Computed values

Q: What does r²SCAN+rVV10 give for the reaction Hf(OtBu)4 → Hf(OtBu)3* + OtBu* (Hf(OtBu)4 = tetrakis(tert-butoxo)hafnium) at a full inhibitor layer of (dimethylamino)trimethylsilane (bound by SiMe3(NMe2) → SiC5H14N* + ½ H2; 1.9 per nm²), less one molecule per cell, on Ru (0001), bare (1.57 nm² surface unit cell) (remark: an unconfirmed saddle)?
A: The Bader charge of the reacting Ru atom at the transition state is 0.23 e, the Bader charge of the reacting Hf atom at the transition state is 2.42 e and the Bader charge of the reacting O atom at the transition state is -1.09 e.